Calculated properties

a-SiO2 with a surface OH coverage of 4.1 per nm², tetrakis(dimethylamido)titanium adsorbed, 1.45 nm² cell | r2SCAN+rVV10 (remark: one patch of a glass that a learned potential made; the slab has a lower form) | minimum N(molecule)–H(surface) distance: 1.61 angstrom | Bader net charge of the adsorbate: 0.18 e
amorphous Si3N4 with surface densities of 4.3 NH2 and 4.3 NH per nm², (ethylcyclopentadienyl)(pyrrolyl)ruthenium adsorbed on a full inhibitor layer of acetic acid (bound by AcOH + NH2* → C2H3O2* + NH3; 4.3 per nm²), 1.16 nm² cell | r2SCAN+rVV10 (remark: one patch of a glass that a learned potential made; the slab has a lower form) | minimum N(molecule)–H(surface) distance: 2.37 angstrom | vertical distance of the precursor's Ru above the undisturbed layer's highest heavy atom: 1.3 angstrom | Bader net charge of the adsorbate: 0.02 e